Relaxed structures from a DFT study of the reaction PH3(g) → PH2* + H* (dissociative adsorption; PH2 goes to the Ga atom and H to the P atom) at two bonded surface atoms (bare Ga and bare P) on clean GaAs(110)

They can include metastable forms and reference structures, such as a clean host or a free molecule. Learned potentials proposed many of the starting structures, and made any amorphous part.

A slab (As29Ga30H15P2), relaxed in r2SCAN+rVV10 with the first 24 atoms held:
76
Lattice="11.9806 0 0 0 11.2954 0 0 0 25" pbc="T T F"
H 0 0.529 6.033
H 3.994 0.529 6.033
H 7.987 0.529 6.033
H 1.997 3.73 6
H 5.99 3.73 6
H 9.984 3.73 6
H 0 6.176 6.033
H 3.994 6.176 6.033
H 7.987 6.176 6.033
H 1.997 9.378 6
H 5.99 9.378 6
H 9.984 9.378 6
As 0 1.412 7.282
As 3.994 1.412 7.282
As 7.987 1.412 7.282
Ga 1.997 2.824 7.282
Ga 5.99 2.824 7.282
Ga 9.984 2.824 7.282
As 0 7.06 7.282
As 3.994 7.06 7.282
As 7.987 7.06 7.282
Ga 1.997 8.472 7.282
Ga 5.99 8.472 7.282
Ga 9.984 8.472 7.282
Ga 0.004 5.572 9.242
Ga 3.99 5.571 9.239
Ga 7.988 5.572 9.242
Ga 3.995 11.223 9.242
Ga 7.988 11.222 9.243
Ga 11.979 11.223 9.245
As 1.996 4.156 9.293
As 5.99 4.162 9.293
As 9.985 4.162 9.294
As 1.996 9.812 9.29
As 5.992 9.81 9.291
As 9.984 9.808 9.293
As -0.001 1.318 11.269
As 3.994 1.314 11.264
As 7.985 1.317 11.268
Ga 1.998 2.736 11.263
Ga 5.987 2.739 11.262
Ga 9.984 2.738 11.263
As 0.004 6.962 11.269
As 3.993 6.968 11.259
As 7.987 6.958 11.27
Ga 1.997 8.393 11.26
Ga 5.993 8.383 11.255
Ga 9.985 8.38 11.258
As 5.984 9.817 13.248
As 9.991 9.823 13.247
As 2.003 4.149 13.25
As 5.982 4.167 13.267
As 9.988 4.167 13.265
Ga 0.016 5.578 13.326
Ga 3.978 5.586 13.309
Ga 7.986 5.579 13.333
As 1.998 9.841 13.25
Ga 7.987 11.228 13.324
Ga 0 11.26 13.343
Ga 3.999 11.257 13.34
Ga 5.958 2.3 14.801
Ga 9.993 2.329 14.834
Ga 1.988 8.01 14.807
Ga 5.995 7.991 14.813
Ga 9.967 7.997 14.812
Ga 2.057 2.464 15.002
P 4.007 1.174 15.351
As 7.976 1.142 15.477
As 0.025 1.156 15.486
As 3.982 6.813 15.463
As 7.983 6.795 15.49
As 11.974 6.819 15.471
P 2.232 3.753 17.122
H 1.408 4.866 17.389
H 3.486 4.259 17.509
H 1.935 2.94 18.234

A slab (As29Ga30H15P2), relaxed in r2SCAN+rVV10 with the first 24 atoms held:
76
Lattice="11.9806 0 0 0 11.2954 0 0 0 25" pbc="T T F"
H 0 0.529 6.033
H 3.994 0.529 6.033
H 7.987 0.529 6.033
H 1.997 3.73 6
H 5.99 3.73 6
H 9.984 3.73 6
H 0 6.176 6.033
H 3.994 6.176 6.033
H 7.987 6.176 6.033
H 1.997 9.378 6
H 5.99 9.378 6
H 9.984 9.378 6
As 0 1.412 7.282
As 3.994 1.412 7.282
As 7.987 1.412 7.282
Ga 1.997 2.824 7.282
Ga 5.99 2.824 7.282
Ga 9.984 2.824 7.282
As 0 7.06 7.282
As 3.994 7.06 7.282
As 7.987 7.06 7.282
Ga 1.997 8.472 7.282
Ga 5.99 8.472 7.282
Ga 9.984 8.472 7.282
Ga 0.004 5.572 9.241
Ga 3.99 5.57 9.239
Ga 7.986 5.572 9.242
Ga 3.995 11.223 9.242
Ga 7.988 11.222 9.243
Ga 11.979 11.223 9.244
As 1.997 4.156 9.294
As 5.99 4.161 9.293
As 9.984 4.162 9.294
As 1.997 9.812 9.29
As 5.991 9.81 9.29
As 9.983 9.808 9.292
As 0.001 1.316 11.268
As 3.994 1.314 11.266
As 7.988 1.317 11.267
Ga 1.999 2.736 11.265
Ga 5.988 2.738 11.262
Ga 9.986 2.738 11.262
As 0.004 6.965 11.266
As 3.992 6.967 11.261
As 7.984 6.958 11.27
Ga 1.999 8.394 11.26
Ga 5.989 8.386 11.257
Ga 9.982 8.378 11.256
As 5.982 9.829 13.246
As 9.99 9.816 13.246
As 2.001 4.149 13.252
As 5.983 4.167 13.266
As 9.988 4.166 13.265
Ga 0.017 5.578 13.319
Ga 3.98 5.584 13.312
Ga 7.987 5.579 13.332
As 2.001 9.838 13.253
Ga 7.989 11.229 13.323
Ga 11.978 11.251 13.337
Ga 3.994 11.268 13.351
Ga 5.95 2.306 14.805
Ga 9.986 2.326 14.832
Ga 2.001 8.004 14.808
Ga 6.011 8.002 14.808
Ga 9.978 7.99 14.813
Ga 2.035 2.471 15.014
P 3.993 1.192 15.362
As 0.014 1.143 15.476
As 7.969 1.142 15.477
As 0.005 6.808 15.47
As 4.006 6.82 15.461
As 7.99 6.796 15.489
P 2.039 3.822 17.138
H 2.178 5.222 17.171
H 0.904 3.653 17.955
H 3.042 3.449 18.056
